formula; case; theory; remark; formation energy (q = +4) [eV]; formation energy (q = +3) [eV]; formation energy (q = +2) [eV]
Al vacancy near the Si₃N₄/Al₀.₂₅Ga₀.₇₅N interface, polar faces of Al₀.₂₅Ga₀.₇₅N; 5.8 Å into the Al0.25Ga0.75N from interface 1, the metal face, (0001), of Al0.25Ga0.75N against Si3N4, at a site bonded to 4 N, Fermi level at the VBM of Al0.25Ga0.75N, against fcc Al; HISS; "one site in one model; the defect moves or rebonds away from this site; a hybrid's energy for a metal is a doubtful reference; not checked against measurements"; 5.82; 6.35; 8.05